| crystal | symmetry | functional | formation enthalpy [eV/atom] | experiment |
|---|---|---|---|---|
| KCdBSe₃ | Cc | r2SCAN+rVV10 | -0.69 | - |
| Cd₂Hf₇O₁₆ | R3̄ | r2SCAN | -3.35 | - |
| Be₂GeO₄ | Pc | r2SCAN | -2.43 | - |
| Ba2PbSbO6 | R-3 | r2SCAN+rVV10 | -2.25 | - |
| Li3UF6 | Cmcm | r2SCAN+U | -3.48 | - |
| LaZnGa₂AlP₄O | P6₃mc | HSE06 | -1.15 | - |
| BaSrHgSn | F4̄3m | r2SCAN | -0.74 | - |
| YZrONS | P3̄m1 | r2SCAN | -2.73 | - |
| MgPtO2 | C2/m | HSE06 | -1.43 | - |
| Rb3KGa4O8 | P21/c | r2SCAN+rVV10 | -2.06 | - |
| molybdic anhydride (MoO₃) | Pmc2₁ | r2SCAN+U | -1.89 | MoO3 (orthorhombic MoO3 type, Pnma): formation enthalpy -180.3 kcal/mol (298 K) |
| anatase TiO2 | I41/amd | HSE06 | -3.21 | formation enthalpy -939.7 kJ/mol (anatase, 298 K) |
| CdGa₄ON₄ | R3m | r2SCAN | -0.73 | - |
| La3BiS6 | Pmn21 | r2SCAN | -1.98 | - |
| sodium cuprate(III) (NaCuO₂) | Cmcm | r2SCAN+U | -1.13 | - |
| Fe₅Co₂₄ | I4̄3m | r2SCAN | -0.01 | - |
| Fe₂Co | P3̄m1 | r2SCAN | -0.12 | - |
| cesium metatantalate (CsTaO₃) | P2₁/c | HSE06 | -2.69 | - |
| Sr₇Ru₃O₁₃ | P4/mmm | r2SCAN | -2.40 | - |
| HfCu4Si2 | P42/mnm | r2SCAN | -0.33 | - |
| MgBe3Te4 | Pmn21 | r2SCAN+rVV10 | -0.56 | - |
| Ac₄OsCI₂ | P3̄m1 | r2SCAN | -0.72 | - |
| Zr₇Fe₂₂ | Fm3̄m | r2SCAN | -0.12 | - |
| Cu₅CdSn₂Te₄Se₄ | P4̄2m | PBEsol | -0.19 | - |